{"compound": "fourth intermediate in the aqueous cleavage of the Si-N bond of Si(NH2)F2-N(SiH3)2 (a cluster model of silicon nitride) by OH⁻", "system": "3 further explicit waters, etchant at 1 mol/L, associative path; at this point: adduct", "method": "B3LYP-D4/C-PCM", "d(Si–N) for the bond to the leaving group [Å]": 2.048}
{"compound": "a-InGaZnO (In:Ga:Zn = 2:1:2)", "system": "O atom (bonded to 3 In and 1 Zn; 3.52 Å from the defect) at interstitial H (charge -1; as H on metal; nearest metals In at 1.8 Å, Zn at 1.8 Å, In at 3.0 Å, Zn at 3.1 Å and Zn at 3.2 Å)", "method": "LAK on r2SCAN geometries", "remark": "such values missed their lab check; a learned potential made the glass; usually not the lowest form at this charge", "NQCC C_Q for ¹⁷O [MHz]": 3.58}
{"compound": "shorted ferroelectric capacitor with P4mm KNbO₃(001) meeting the terminal Rh plane of RhAl(001) at both interfaces", "system": "NbO₂-terminated film of 17 cation planes, RhAl electrodes (CsCl structure) coherently strained to the film, sharp interfaces, monodomain", "method": "TASK on r2SCAN+rVV10 geometries", "remark": "not checked against measurements; the electrode is strained by up to 5.6%; sensitive to the k-mesh; carriers spilled into the film in r2SCAN+rVV10, so barriers and fields reflect a pinned band edge, not the interface", "normal component of the electric field within the film (negative if directed against the polarisation) [MV/cm]": -1.3}
{"compound": "the gas-phase dissociation SiH(NMe2)3 → Si(NMe2)3 + H", "method": "PBE0-D3(BJ)//ωB97X-D3(BJ)", "remark": "not checked against measurements", "dissociation energy at 0 K [eV]": 3.78}
{"compound": "AbA-CaC stacking configuration of an R-type WS₂-on-MoS₂ bilayer", "system": "stacking order: bottom → top, anions: uppercase, lattices: strained to match, doping: symmetric dual gate, carrier temperature: 300 K, geometry: fixed", "method": "LDA", "remark": "not checked against measurements", "ΔF_el relative to AbA BcB stacking (n_e = 3×10¹³ cm⁻²) [meV per unit cell]": -0.54}
{"compound": "COH_ads on iridium (211)", "method": "RPBE//rev-vdW-DF2", "remark": "the same calculation in rev-vdW-DF2 missed its lab check", "formation energy w.r.t. CH₄(g) + H₂O(g) + H₂(g) [eV]": 1.19}
{"compound": "the reaction SiI2CH3* → SiICH3* + I* on Si-terminated tetragonal WSi2(112)", "method": "optB88-vdW//rev-vdW-DF2", "remark": "not checked against measurements", "reaction energy E_rxn, non-interacting separate adsorbates [eV]": -0.40}
{"compound": "Cl/Mo(100) with 20.2 Cl atoms nm⁻² adsorbed on the originally clean surface", "system": "reaction HCl(g) → Cl(surface) + 1/2 H2(g), 0.79 nm² surface cell", "method": "RPBE//r2SCAN+rVV10", "remark": "r2SCAN+rVV10 missed its lab check; a rebuilt layer, which a real surface needn't reach; its electronic state is in doubt; r2SCAN+rVV10's magnetism here may be an artefact", "cumulative average reaction energy up to this coverage, starting from zero [eV]": -0.51}
{"compound": "gaseous (tert-butyl)tris(dimethylamido)tin (Sn(tBu)(NMe2)3)", "system": "C atom (bonded to 3 H and N; one of 6 alike), isolated molecule", "method": "r2SCAN ΔSCF on r2SCAN+rVV10 geometries", "vacuum-referenced C 1s core-level binding energy calibrated against one experimental peak [eV]": 290.87, "C 1s core-level shift with respect to C bound to 4 H atoms in gaseous CH₄ [eV]": 0.03, "C 1s BE shift, initial-state part (reference: C bonded to 4 H in gas-phase CH₄) [eV]": 0.93, "C 1s BE shift due to final-state effects, referenced to C with 4 bonded H neighbors in CH₄ vapor [eV]": -0.90}
{"compound": "SiC", "space_group": "P63mc", "system": "N on C's site at the C core of the basal 30° Shockley partial, 4H polytype, Burgers vector 1/3⟨1-100⟩, line along ⟨11-20⟩, glide plane (0001), core structure: glide set, with its core atoms paired along the line, one defect per 12.3 Å of line", "method": "r2SCAN", "remark": "not checked against measurements", "charge transition level ε(0/-1) at the dislocation core, relative to the bulk VBM [eV]": 1.39}
{"compound": "Cl-terminated (1̄11) surface of monoclinic HfO₂ with 9.2 Cl atoms per nm²", "system": "reaction Hf* + 4 Cl* + HNMe2(g) → Hf vacancy + HfCl3(NMe2)(g) + HCl(g) at a top Hf atom (originally bonded to 4 O and 3 Cl), 1.31 nm² surface cell", "method": "ωB97M-V//r2SCAN+rVV10", "remark": "r2SCAN+rVV10 missed its lab check on which materials etch; includes the strain of a crowded layer; may include a rearrangement of the surface", "ΔE_rxn per atom removed (overall reaction) [eV]": 2.51}
{"compound": "beta-gallia", "system": "Cd_Ga, -1 charge state, on the gallium site with 6 oxygen neighbors between 1.94 and 2.07 Å", "method": "r2SCAN", "Bader charge of one O atom 3.2 Å from the defect center [e]": -1.30, "Ga Bader charge averaged over 2 atoms located 3.3 Å from the center of the defect [e]": 1.90, "Bader charge of one Ga atom 3.4 Å from the defect center [e]": 1.91}
{"compound": "(111)-oriented bixbyite In₂O₃ with a bare surface", "system": "O atom (in C2H3O2; bonded to C, and to In of the surface; one of 2 alike) of reacted acetic acid (split into C2H3O2 (on In) and H (on O)), θ = 0.56 nm⁻²", "method": "r2SCAN+rVV10", "remark": "other products may be lower", "O-C bond distance [Å]": 1.28, "O–In bond length to the surface [Å]": 2.45, "height z (z = 0 at the top heavy atom of the adsorbate-free surface) [Å]": 0.5}
{"compound": "Si(100)-(2×1), with one H on each dimer atom", "system": "C atom (in C6H19AlN3; bonded to 3 H and N; C-N 1.48 Å; one of 2 alike) of reacted Al(NMe2)3 (turned into C6H19AlN3 (with H from the slab, on Si)), coverage 0.85 per nm²", "method": "HSE06 ΔSCF on r2SCAN+rVV10 geometries", "remark": "not checked against measurements; other products may be lower", "binding-energy shift of the C 1s photoelectron peak relative to C attached to 3 H and one N in gaseous tris(dimethylamino)alane [eV]": -0.09}
{"compound": "reaction TiCl4(g) + 5/2 [AlI3]2(g) + 7/2 H2(g) → TiAl(s) + 4 AlClI2(g) + 7 HI(g)", "method": "optB88-vdW//rev-vdW-DF2", "remark": "this method missed its lab check, putting depositions too far uphill", "reaction energy (electronic) [eV]": 9.38, "free energy change of the reaction at 200 °C, 1 bar of each gas [eV]": 5.88, "free energy change of the reaction at 300 °C, 1 bar of each gas [eV]": 5.23, "free energy change of the reaction at 400 °C, 1 bar of each gas [eV]": 4.59}
{"compound": "monoclinic (P21/c) Hf₀.₅Zr₀.₅O₂ with Gd on 12.5% and Ce on 6.25% of cation sites and compensating vacancies on 3.12% of O sites", "system": "fully relaxed Hf₁₃Zr₁₃Gd₄Ce₂O₆₂ supercell, one special quasi-random structure", "method": "r2SCAN", "remark": "not checked against measurements", "one third of the trace of the optical dielectric tensor": 4.70}